Computed values

Crystal; Space group; System; Theory; Remark; Result
Nd3FeO6; Cmc21, orthorhombic; -; HSE06; -; volume per atom 14.9 Å³/atom
beta-yttrium fluoride; -; Li at an interstitial site (Li_i); r2SCAN, against HSE06's band edges; -; "position of the defect's donor level below E_CBM 1.20 eV; trap depth of the deepest defect level, relative to the nearest band edge 1.20 eV; E_A − E_V 9.44 eV"
Tm3Mg2Al; P4/mmm, tetragonal; -; r²SCAN; -; "ρ_calc 6.51 g/cm3; energy relative to competing phases 14 meV/atom; density of states at the Fermi level 0.71 per eV per atom"
DyAgTe2; P-421m, tetragonal; -; HSE06; without spin-orbit coupling; "HSE06 hole complexity factor 1.0; smallest eigenvalue of the HSE06 hole effective mass tensor 0.34 mₑ; maximum effective mass of holes over all directions with the HSE06 hybrid functional 0.46 mₑ; smallest HSE06-calculated vertical energy distance from the hole band to the next band near the VB edge 0.15 eV; assured hole complexity factor calculated with the HSE06 hybrid functional 1.0; assured HSE06 hole DOS effective mass 0.40 mₑ"